{"formula": "aqueous-phase hydrolysis of the Si-O linkage by H₃O⁺ in the Si(OSiH₃)(OH)₂-OSiH₃ cluster representing SiO₂", "case": "1 M etchant, 3 more waters treated explicitly, associative channel, distinct from the lowest-lying path found", "xc": "ωB97M-V/C-PCM//B3LYP-D4", "remark": "this method missed its lab check; probably too high, as the hydronium must stay beside the bond", "Gibbs energy barrier at 25 °C (largest rise from the reactants or any minimum reached first) [kJ/mol]": 91.4}
{"formula": "SiHMe3 adsorbed on Ru(0001), with a quarter layer of O in hcp hollows (2×2)", "case": "not dissociated, surface concentration 0.99E14 cm-2", "xc": "vdW-DF2", "remark": "at best metastable, as a reacted form is lower in r2SCAN+rVV10", "shortest bond from adsorbate H to surface Ru [Å]": 1.87}
{"formula": "β-Si₃N₄(0001) surface with 6.0 NH₂/nm² and 6.0 NH/nm²", "case": "reaction N-H* + Hf(NMe2)4 → N-Hf(NMe2)3* + HNMe2 (first ligand exchange), cell cross-section 1.50 nm² parallel to the surface", "xc": "r²SCAN+rVV10", "remark": "this method missed its lab check on barriers", "activation barrier (from the adsorbed state) [eV]": 0.75, "transition-state energy (relative to the separated reactants) [eV]": -0.17, "reverse barrier (from the adsorbed products) [eV]": 0.60, "overall barrier (largest rise from any state to a later one, desorption included) [eV]": 0.75}
{"formula": "isolated Sr⁰–W⁰ atom pair", "case": "lowest-energy electronic solution found, vs. two non-interacting atoms", "xc": "scalar-relativistic ωB97M-V", "remark": "not checked against measurements; lacks spin-orbit coupling, which matters here", "interaction energy (1.1 Å apart) [eV]": 145.2, "interaction energy (1.2 Å apart) [eV]": 93.99, "interaction energy (1.3 Å apart) [eV]": 61.70, "interaction energy (1.4 Å apart) [eV]": 40.28, "interaction energy (1.5 Å apart) [eV]": 26.01, "interaction energy (1.6 Å apart) [eV]": 16.69}
{"formula": "SnO₂ (P42/mnm) at a substitutional Ta doping level of 5.7×10²⁰/cm³ (2.08% of Sn positions)", "case": "regularly spaced neutral dopants, constrained to the pristine r2SCAN cell", "xc": "r2SCAN", "remark": "not checked against measurements", "change from spin-orbit coupling in the Fermi level's depth in the band (undoped host with as many electrons in rigid bands) [eV]": -0.001}
{"formula": "hexagonal gallium mononitride", "case": "P substituting for N (PN), defect charge q = 0, orientation-averaged", "xc": "HSE06 (partly with r²SCAN force constants) + T-matrix and Boltzmann transport", "remark": "the same calculation in r2SCAN missed its lab check", "lattice thermal conductivity at 300 K (1e17 defects/cm³) [W/(m K)]": 238, "lattice thermal conductivity at 300 K (1e18 defects/cm³) [W/(m K)]": 237, "lattice thermal conductivity at 300 K (1e19 defects/cm³) [W/(m K)]": 224, "lattice thermal conductivity at 300 K (1e20 defects/cm³) [W/(m K)]": 164, "lattice thermal conductivity at 300 K (1e21 defects/cm³) [W/(m K)]": 80.1}
{"formula": "amorphous InGaZnO_x (In/Ga/Zn molar ratio 3/1/2)", "case": "O atom (neighbours Zn at 2.00 Å (which has 4 O), Zn at 2.05 Å (4 O), In at 2.11 Å (5 O), In at 2.20 Å (5 O); 2.52 Å from the defect) at interstitial H (charge 0; as H on metal; nearest metals Zn at 1.9 Å, In at 2.1 Å, In at 2.4 Å, Zn at 2.8 Å and In at 3.3 Å)", "xc": "LAK on r²SCAN geometries", "remark": "a learned potential made the glass; the structure isn't a minimum in HSE06; this form is never the stable one in HSE06", "isotropic ¹⁷O hyperfine coupling [MHz]": -29.3, "principal ¹⁷O hyperfine value (smallest in size) [MHz]": -12.0, "principal ¹⁷O hyperfine value (middle in size) [MHz]": -12.3, "principal ¹⁷O hyperfine value (largest in size) [MHz]": -63.7}
{"formula": "F on O's site in a stack of amorphous Al2O3 between W(110) electrodes with 6.2 more O per nm²", "case": "1.8 Å from the electrode's outer plane at interface 1, at a site bonded to 1 Al + 3 W, 8.8×10¹³ per cm²", "xc": "PBEsol", "remark": "one site in one model; the defect moves or rebonds away from this site", "number of Bader electrons that the electrode gains from the defect": 0.45, "Bader charge of the F atom [e]": -0.84}
{"formula": "gaseous InF3(thf)", "case": "name: trifluoro(tetrahydrofuran)indium", "xc": "ωB97M-V without VV10//ωB97X-D3(BJ)", "remark": "not checked against measurements", "mean static electronic polarizability [Å³]": 11.9}
{"formula": "Al", "sg": "Fm-3m", "case": "free-standing 0.87 nm diameter [100] nanowire, 15 atoms per repeat, 300 K, current along the wire", "xc": "r2SCAN", "remark": "not checked against measurements", "ballistic conductance (Fermi level shifted by -0.2 eV) [G₀]": 8.79, "ballistic conductance (Fermi level shifted by -0.1 eV) [G₀]": 8.23, "ballistic conductance (Fermi level shifted by +0.1 eV) [G₀]": 7.62, "ballistic conductance (Fermi level shifted by +0.2 eV) [G₀]": 8.08}
{"formula": "InGaZnO₄ in the amorphous phase", "case": "In atom (bonded to 6 O at 2.11 to 2.29 Å), no defects, quench #8", "xc": "HSE06 on r²SCAN geometries", "remark": "such values missed their lab check, which had only other elements; a learned potential made the glass", "quadrupole coupling C_Q of ¹¹⁵In [MHz]": -197}
{"formula": "splitting of a free LaHCl₂ molecule into neutral LaHCl and Cl fragments", "xc": "r²SCAN-D4//ωB97X-D3(BJ)", "remark": "not checked against measurements", "bond dissociation energy at 0 K [eV]": 5.28}